Simulation summary

Ca$_2$RuH$_6$ (Fm$\bar{3}$m) by r²SCAN => largest normal-mode wavenumber at the simulation cell's Brillouin-zone center 1858 1/cm
Ag$_3$NO$_3$S (R3c) by r²SCAN => largest normal-mode wavenumber at the simulation cell's Brillouin-zone center 1014 1/cm
B$_5$N$_2$SbPAs (Cm) by SevenNet-l3i5 (machine-learned potential) (remark: doubtful: it relaxed to a cell whose proportions differ from the given one's by over 8%) => largest normal-mode wavenumber at the simulation cell's Brillouin-zone center 836.1 1/cm
SrAg$_2$AlGe (C2) by PET-MAD-S 1.6 (machine-learned potential) => largest normal-mode wavenumber at the simulation cell's Brillouin-zone center 262.9 1/cm
Rb$_2$ZrClI$_4$Br (I4mm) by GGA-PBEsol => largest normal-mode wavenumber at the simulation cell's Brillouin-zone center 315.2 1/cm
stannite Ag2ZnGeS4 by HSE => largest normal-mode wavenumber at the simulation cell's Brillouin-zone center 383.3 1/cm
zinc-blende GaSb (F-43m) by GGA-PBEsol => largest normal-mode wavenumber at the simulation cell's Brillouin-zone center 215.2 1/cm
As2SeSCl2 (Pm) by r2SCAN+D3(BJ) => largest normal-mode wavenumber at the simulation cell's Brillouin-zone center 337.6 1/cm
YInF$_4$ (C2/c) by GGA-PBEsol => largest normal-mode wavenumber at the simulation cell's Brillouin-zone center 527.0 1/cm
LaCo$_3$Al$_2$ (P6/mmm) by r²SCAN (remark: doubtful) => largest normal-mode wavenumber at the simulation cell's Brillouin-zone center 399.2 1/cm
Zn$_2$SeSF$_2$ (P1) by r²SCAN => largest normal-mode wavenumber at the simulation cell's Brillouin-zone center 517.1 1/cm, E$_{mix}$ (ref. ZnSeF and ZnSF, both C2) 2.833 meV/atom
ordered Sn$_{0.125}$Ge$_{0.125}$Si$_{0.75}$ (Pm) by PET-MAD-S 1.6 (machine-learned potential) => largest normal-mode wavenumber at the simulation cell's Brillouin-zone center 496.0 1/cm, E$_{mix}$ (ref. GeSi$_3$ and SnSi$_3$, both Pmm2) 7.931 meV/atom
NaMgBN$_2$ (I$\bar{4}$m2) by r²SCAN => largest normal-mode wavenumber at the simulation cell's Brillouin-zone center 1728 1/cm
Rh3P3ICl5 (P31m) by r2SCAN+D3(BJ) => largest normal-mode wavenumber at the simulation cell's Brillouin-zone center 607.9 1/cm, E$_{mix}$ (ref. RhPCl$_2$ and RhPI$_2$, both P3m1) 6.014 meV/atom
ordered PbSnSe$_{0.5}$STe$_{0.5}$ (Cm) by MACE-MPA-0 (machine-learned potential) => largest normal-mode wavenumber at the simulation cell's Brillouin-zone center 177.4 1/cm, E$_{mix}$ (ref. Pb$_2$Sn$_2$S$_3$Te and Pb$_2$Sn$_2$Se$_3$Te, both Cm) -0.308 meV/atom
AlGaPSb (Cc) by HSE => largest normal-mode wavenumber at the simulation cell's Brillouin-zone center 429.8 1/cm, E$_{mix}$ (ref. Al$_2$PSb and Ga$_2$PSb, both I$\bar{4}$2d) 2.637 meV/atom
Cs$_2$NiF$_5$ (P4/mmm), -1.2% uniaxial deformation along [001] by r²SCAN => largest normal-mode wavenumber at the simulation cell's Brillouin-zone center 578.7 1/cm, largest local magnetic moment (spin contribution) 0.833 μB, strain energy per atom 0.612 meV/atom, applied uniaxial stress (σ > 0 for tension) -0.791 GPa
Pb$_3$SrTa$_2$O$_9$ (P6$_3$/m) by HSE => largest normal-mode wavenumber at the simulation cell's Brillouin-zone center 816.2 1/cm
CsTlTaSI5 (Imm2) by GGA-PBEsol => largest normal-mode wavenumber at the simulation cell's Brillouin-zone center 472.6 1/cm
Pt$_4$NiHg (P4/mmm) by SevenNet-0 (machine-learned potential) => largest normal-mode wavenumber at the simulation cell's Brillouin-zone center 207.1 1/cm
SrFeRhP$_2$ (I$\bar{4}$m2) by SevenNet-0 (machine-learned potential) => largest normal-mode wavenumber at the simulation cell's Brillouin-zone center 362.0 1/cm
LaAu$_4$In (F$\bar{4}$3m) by GGA-PBEsol => largest normal-mode wavenumber at the simulation cell's Brillouin-zone center 197.2 1/cm
CuAgIn$_2$Se$_4$ (I$\bar{4}$) by r²SCAN => largest normal-mode wavenumber at the simulation cell's Brillouin-zone center 211.0 1/cm, E$_{mix}$ (ref. CuInSe$_2$ and AgInSe$_2$, both I$\bar{4}$2d) 4.846 meV/atom
KLuS$_2$ (P$\bar{3}$m1) by r²SCAN => largest normal-mode wavenumber at the simulation cell's Brillouin-zone center 286.4 1/cm